Simulation summary

ScOF (Fddd, #70) was studied in G0W0@r²SCAN, where its minimum direct G0W0 band gap (r2SCAN starting point) equals 7.81 eV and its energy difference between the lowest direct and fundamental quasiparticle gaps (G₀W₀, r²SCAN starting point) equals 0.03 eV.
Within G0W0@r²SCAN, calcite-type GaBO3 (start: r²SCAN) is found to have a minimum direct G0W0 band gap (r2SCAN starting point) of 7.27 eV and an energy difference between the lowest direct and fundamental quasiparticle gaps (G₀W₀, r²SCAN starting point) of 0.00 eV.
Within G0W0@r²SCAN, sinhalite (MgAlBO4) is found to have a minimum direct G0W0 band gap (r2SCAN starting point) of 10.08 eV and an energy difference between the lowest direct and fundamental quasiparticle gaps (G₀W₀, r²SCAN starting point) of 0.09 eV.
Within G0W0@r²SCAN, Rb2BeGeO4 (I-4, #82) is found to have a minimum direct G0W0 band gap (r2SCAN starting point) of 7.12 eV and an energy difference between the lowest direct and fundamental quasiparticle gaps (G₀W₀, r²SCAN starting point) of 0.00 eV.